Computed values

amorphous InGaZnO4 with 6.9 OH per nm², reaction O-Ta(NMe2)4* + H2O → O-Ta(NMe2)3(OH)* + HNMe2 (co-reactant's ligand exchange; following O-H* + Ta(NMe2)5 → O-Ta(NMe2)4* + HNMe2; the grafted Ta is bonded to two O of the surface), 1.16 nm² cell / RPBE//r2SCAN+rVV10 (remark: r2SCAN+rVV10 missed its lab check on barriers; a higher saddle may lie on the way; a lower path may exist; one patch of a glass that a learned potential made; the barrier may be largely the molecule's release from another site) / Ea (relative to the adsorbed state): 1.34 eV / ΔE‡ measured from the infinitely separated reactants: 1.13 eV / Eb,rev referenced to the adsorbed products: 2.24 eV
OH-terminated amorphous SiO2 (4.1 OH nm⁻²), C atom (in C7H9O2Si; bonded to 3 H and O) of the adsorbed product of the step O-SiPh(OMe)2* + H2O → O-SiPh(OH)(OMe)* + MeOH (earlier: SiPh(OMe)3 binds at O-H and loses OMe as MeOH), coverage 0.69 per nm² / HSE06 ΔSCF on r2SCAN+rVV10 geometries (remark: its lab check passed, but had no case like this; one small patch, and a learned potential made the glass; the surface is metastable, as it has a lower form; the product may have lower forms) / C 1s XPS binding energy referred to the vacuum level of the surface before adsorption and calibrated to a single measured peak: 292.49 eV